Simulation summary

Crystal  Symmetry  Functional  Result
rhombohedral Ti$_{4}$NbN$_{5}$  R$\bar{3}$m  r²SCAN  ρ 6.05 g/cc; energy relative to competing phases 42 meV/atom; cohesive energy (E$_{coh}$) 6.69 eV/atom; electronic density of states at the Fermi level N(E$_{F}$) 0.41 per eV per atom
orthorhombic CaAu  Cmcm  r²SCAN  ρ 7.83 g/cc; electronic density of states at the Fermi level N(E$_{F}$) 0.64 per eV per atom
orthorhombic Sr$_{2}$CeO$_{4}$  Pbam  r²SCAN  ρ 5.51 g/cc; energy relative to competing phases -36 meV/atom; cohesive energy (E$_{coh}$) 6.04 eV/atom
tetragonal PaOs$_{2}$  I$\bar{4}$2d  r²SCAN  ρ 18.98 g/cc; energy relative to competing phases 9 meV/atom; cohesive energy (E$_{coh}$) 7.86 eV/atom; electronic density of states at the Fermi level N(E$_{F}$) 1.13 per eV per atom
orthorhombic ZrSnO$_{3}$  Pnma  r2SCAN+rVV10  ρ 5.99 g/cc; energy relative to competing phases 206 meV/atom; cohesive energy (E$_{coh}$) 6.26 eV/atom
LiScS2  P-3m1  r²SCAN  ρ 2.67 g/cc; energy relative to competing phases 28 meV/atom; cohesive energy (E$_{coh}$) 4.87 eV/atom
LiSb2  P4/mmm  r²SCAN  ρ 5.74 g/cc; energy relative to competing phases 114 meV/atom; cohesive energy (E$_{coh}$) 2.44 eV/atom; electronic density of states at the Fermi level N(E$_{F}$) 0.38 per eV per atom
rhombohedral In$_{2}$Sn$_{17}$  R3  r2SCAN+rVV10  ρ 5.65 g/cc; energy relative to competing phases 30 meV/atom; cohesive energy (E$_{coh}$) 3.35 eV/atom; electronic density of states at the Fermi level N(E$_{F}$) 0.26 per eV per atom